PdNiSe4 (P2/m, monoclinic) was studied in r2SCAN+rVV10, where its per-atom electron population of the occupied Ni(3d) states equals 8.6, its Ni 3d-band center vs. E_F (occupied states) equals -2.80 eV, its per-atom electron population of the occupied Pd(4d) states equals 8.7, its Pd 4d-band center vs. E_F (occupied states) equals -4.07 eV, its per-atom electron population of the occupied Se(4p) states equals 4.3 and its Se 4p-band center vs. E_F (occupied states) equals -3.71 eV.
Ir4RuMn (Pmmm, orthorhombic) was studied in r2SCAN, where its resistivity × MFP, worst axis equals 11.1 ×10⁻¹⁶ Ω m².